First-principles data

tetragonal Ca$_4$SbPO (P4/nmm) | r2SCAN+rVV10 | E$_{form}$ -1.83 eV per atom
monoclinic Sc(SO$_4$)Br (C2/c) | r2SCAN+rVV10 | E$_{form}$ -2.19 eV per atom
orthorhombic scandium titanium iridium boride Sc$_2$Ti$_2$IrB$_5$ (Cmcm) | DFT-r2SCAN | E$_{form}$ -0.99 eV per atom
trigonal cesium potassium telluride CsK$_5$Te$_3$ (P3m1) | r2SCAN+rVV10 | E$_{form}$ -1.19 eV per atom
orthorhombic AsOBr$_3$ (Pnma) | r2SCAN+rVV10 | E$_{form}$ -0.49 eV per atom
orthorhombic rubidium copper bromide RbCuBr$_3$ (Pbcn) | r2SCAN+rVV10 | E$_{form}$ -1.06 eV per atom
monoclinic calcium manganese ruthenium oxide Ca$_2$MnRuO$_6$ (P2$_1$/c) | DFT-r2SCAN | E$_{form}$ -2.35 eV per atom
triclinic lutetium silver fluoride LuAgF$_4$ (P$\bar{1}$) | DFT-HSE06 | E$_{form}$ -3.17 eV per atom
orthorhombic rubidium copper tantalum selenide Rb$_2$CuTaSe$_4$ (Fddd) | DFT-PBE | E$_{form}$ -0.97 eV per atom
monoclinic lithium iron chromium oxide Li$_2$FeCrO$_4$ (P2/c) | r2SCAN+U | E$_{form}$ -2.15 eV per atom
tetragonal Tl$_5$S$_2$Br (I4/mcm) | r2SCAN+rVV10 | E$_{form}$ -0.54 eV per atom
orthorhombic europium lutetium copper selenide EuLuCuSe$_3$ (Cmcm) | r2SCAN+rVV10 | E$_{form}$ -1.74 eV per atom